First-principles data

Calculations on the reaction Hf(NMe2)4 → HfC8H24N4(H)* (in which the surface's O-H bond parts, with what it took from the surface in brackets; Hf(NMe2)4 = tetrakis(dimethylamido)hafnium) at a full inhibitor layer of (dimethylamino)dimethyl(3,3,3-trifluoropropyl)silane (bound by SiMe2(C2H4CF3)(NMe2) + H* → SiC5H10F3* + C2H7N; 1.7 per nm²), less one molecule per cell, on OH-terminated amorphous HfO$_{2}$ (6.7 OH nm⁻²) (1.19 nm² cell, gas at 10 Pa) with transition-state theory on HSE06-D3(BJ)//r2SCAN+rVV10 (remark: not checked against measurements; one patch of a glass that a learned potential made; with estimated vibrations) yield a log10 of the rate constant of the reaction from the adsorbed state in s⁻¹ (250 °C) of 8.0.